[HSE06 hybrid DFT] La8YSc7O24 (P-1, #2): density = 5.84 g/cm³, energy above competing phases = 12 meV/atom
[r2SCAN meta-GGA] Fe3Ni3B2 (P21, #4): energy of the cheapest swap of two unlike atoms = -0.17 eV
[r2SCAN meta-GGA] AgZnGaSe3(001) (Cm, #8): surface energy = 0.42 J/m²
[r2SCAN meta-GGA] Fe7Ni5 (P4/mmm, #123): mean surface energy of the equilibrium shape = 2.43 J/m², flatness of the equilibrium shape = 1, elongation of the equilibrium shape = 1.02, sphericity of the equilibrium shape = 0.93, formation energy of a 5 nm particle = 0.143 eV per atom
[r2SCAN meta-GGA] Cu7Si (Fm-3m), (110) surface: surface energy = 1.71 J/m²
[r2SCAN meta-GGA] CuHg2AlS4 (I-4): density = 5.90 g/cm³, energy above competing phases = 16 meV/atom, cohesive energy = 3.12 eV/atom
[r²SCAN+U+rVV10] VOBr (Pmmn): bulk modulus = 45 GPa
[r2SCAN meta-GGA] ordered Ta0.75Nb0.25 (Fm-3m, #225): volume = 18.1 Å³ per atom
[r2SCAN meta-GGA] Ta8Al (I4/mmm, #139): density = 15.26 g/cm³, energy above competing phases = 57 meV/atom, cohesive energy = 7.53 eV/atom, states at Fermi level = 0.98 per eV per atom
[r²SCANh] Mg16Sn15O45(NO3) (R3): volume = 11.1 Å³ per atom
[RPBE] BaRu4Sn6(301) (I-42m, #121): surface energy = 0.95 J/m²
[optB88-vdW] ordered Ta2Se0.5S0.5 (P4mm, #99): volume = 18.4 Å³ per atom
[GGA-PBEsol] Hf3B4 (Immm, #71), rich: B: surface energy of the lowest termination of the easiest face at the B-rich limit = 2.07 J/m²
[r2SCAN meta-GGA] W3O8 (Cmmm, #65): density = 8.98 g/cm³, energy above competing phases = 54 meV/atom, cohesive energy = 6.47 eV/atom, states at Fermi level = 0.24 per eV per atom
[r²SCAN+rVV10] Ag4SiO4 (P42/n, #86): formation energy = -1.13 eV per atom
[r2SCAN meta-GGA] TiW3(010) (Immm, #71): surface energy = 3.13 J/m²
[r²SCAN+rVV10] Ag(NO3)2 (C2/c, #15): largest atomic moment = 0.35 μB, magnetisation = 0.00 T, lead of parallel spins over the best other order = -41 meV per magnetic atom
[r2SCAN meta-GGA] SrMnGe (P4/nmm, #129): net magnetic moment = 0.00 μB per atom
[r2SCAN meta-GGA] Sr8Al11MoO24Se2 (P1): volume = 17.7 Å³ per atom
[r2SCAN meta-GGA] C40 NbSi2(11-21) (remark: on (11−21), O next to Nb, H to Nb and Si): barrier to splitting adsorbed H2O in r2SCAN = 0.75 eV, energy of H2O's fragments side by side in r2SCAN = -1.37 eV, transition-state energy for splitting H2O in r2SCAN = -0.273 eV
[r2SCAN meta-GGA] Mg2Pd5Tl (Pbam, #55): net magnetic moment = 0.00 μB per atom
[r2SCAN meta-GGA] Ti2FeRu4RhB2 (P2/m, #10): calculated band gap = 0.00 eV
[r2SCAN meta-GGA] VAu4(110) (I4/m, #87): work function = 4.91 eV
[r2SCAN meta-GGA] Rb3AlO3 (C2/m, #12): formation energy = -2.12 eV per atom